Calculated properties

gaseous SiF4(NHMe2), name: (dimethylamine)tetrafluorosilicon
functional: binary-encounter-Bethe (BEB) theory on G0W0 levels//ωB97X-D3(BJ)
remark: not checked against measurements
electron energy at the peak of the ionisation cross section: 98 eV

gaseous TeMe(vinyl), name: methyl(vinyl)tellurium
functional: binary-encounter-Bethe (BEB) theory on G0W0 levels//ωB97X-D3(BJ)
remark: not checked against measurements
electron energy at the peak of the ionisation cross section: 62 eV

gaseous BH2(NEtMe), name: (ethylmethylamino)borane
functional: binary-encounter-Bethe (BEB) theory on G0W0 levels//ωB97X-D3(BJ)
remark: not checked against measurements
electron energy at the peak of the ionisation cross section: 74 eV

gaseous TePh2, name: diphenyltellurium
functional: binary-encounter-Bethe (BEB) theory on G0W0 levels//ωB97X-D3(BJ)
remark: not checked against measurements
electron energy at the peak of the ionisation cross section: 67 eV

gaseous B(vinyl)Cl2, name: dichloro(vinyl)borane
functional: binary-encounter-Bethe (BEB) theory on G0W0 levels//ωB97X-D3(BJ)
remark: not checked against measurements
electron energy at the peak of the ionisation cross section: 70 eV

gaseous AlBrI, name: bromoiodoaluminium
functional: binary-encounter-Bethe (BEB) theory on G0W0 levels//ωB97X-D3(BJ)
remark: not checked against measurements
electron energy at the peak of the ionisation cross section: 53 eV

gaseous BH3(PMe3), name: trihydrido(trimethylphosphine)boron
functional: binary-encounter-Bethe (BEB) theory on G0W0 levels//ωB97X-D3(BJ)
remark: not checked against measurements
electron energy at the peak of the ionisation cross section: 68 eV

gaseous GeMe3(OH), name: hydroxytrimethylgermane
functional: binary-encounter-Bethe (BEB) theory on G0W0 levels//ωB97X-D3(BJ)
remark: not checked against measurements
electron energy at the peak of the ionisation cross section: 73 eV

gaseous GeBrI2, name: bromodiiodogermyl radical
functional: binary-encounter-Bethe (BEB) theory on G0W0 levels//ωB97X-D3(BJ)
remark: not checked against measurements
electron energy at the peak of the ionisation cross section: 54 eV

gaseous Be(OH)2, name: dihydroxoberyllium
functional: binary-encounter-Bethe (BEB) theory on G0W0 levels//ωB97X-D3(BJ)
remark: not checked against measurements
electron energy at the peak of the ionisation cross section: 88 eV

gaseous ClF4, name: chlorine tetrafluoride
functional: binary-encounter-Bethe (BEB) theory on G0W0 levels//ωB97X-D3(BJ)
remark: not checked against measurements
electron energy at the peak of the ionisation cross section: 112 eV

gaseous ZnEt(OMe), name: ethyl(methoxo)zinc
functional: binary-encounter-Bethe (BEB) theory on G0W0 levels//ωB97X-D3(BJ)
remark: not checked against measurements
electron energy at the peak of the ionisation cross section: 83 eV

gaseous SeCl(NEt2), name: chloro(diethylamido)selenium
functional: binary-encounter-Bethe (BEB) theory on Hartree-Fock orbitals with an ωB97M-V threshold
remark: not checked against measurements
electron energy at the peak of the ionisation cross section: 72 eV

gaseous GeHEt2, name: diethylhydridogermanium
functional: binary-encounter-Bethe (BEB) theory on G0W0 levels//ωB97X-D3(BJ)
remark: not checked against measurements
electron energy at the peak of the ionisation cross section: 66 eV

gaseous Al(OH)3, name: trihydroxoaluminium
functional: binary-encounter-Bethe (BEB) theory on G0W0 levels//ωB97X-D3(BJ)
remark: not checked against measurements
electron energy at the peak of the ionisation cross section: 88 eV

gaseous B(SiMe3)Cl2, name: dichloro(trimethylsilyl)borane
functional: binary-encounter-Bethe (BEB) theory on G0W0 levels//ωB97X-D3(BJ)
remark: not checked against measurements
electron energy at the peak of the ionisation cross section: 68 eV

gaseous B(NH2)(NHtBu)2, name: aminobis(tert-butylamino)borane
functional: binary-encounter-Bethe (BEB) theory on Hartree-Fock orbitals with an ωB97M-V threshold
remark: not checked against measurements
electron energy at the peak of the ionisation cross section: 77 eV